DFT results

high-temperature barium germanate (001)/titanium dioxide (101) (P4_2/mnm) heterojunction, fit 2 by r2SCAN+rVV10 with HSE06 band edges => valence band discontinuity ΔE_v (positive if higher in BaGeO3) -1.61 eV, conduction band discontinuity ΔE_c (positive if higher in BaGeO3) 0.521 eV
P42/mnm SnO2(101) on P21/m TiS3(001), fit 3 by r2SCAN+rVV10 with HSE06 band edges => valence band discontinuity ΔE_v (positive if higher in SnO2) -1.74 eV, conduction band discontinuity ΔE_c (positive if higher in SnO2) 0.0219 eV
P63/mmc BN(0001) on F-43m CdSe(110) by r2SCAN+rVV10 with HSE06 band edges => valence band discontinuity ΔE_v (positive if higher in BN) -0.514 eV, conduction band discontinuity ΔE_c (positive if higher in BN) 3.61 eV
monoclinic Gd3BiO3(20-1)/cubic calcium oxide (100) heterojunction by r2SCAN+rVV10 with HSE06 band edges (remark: 4f levels left out) => valence band discontinuity ΔE_v (positive if higher in Gd3BiO3) 3.25 eV, conduction band discontinuity ΔE_c (positive if higher in Gd3BiO3) -1.44 eV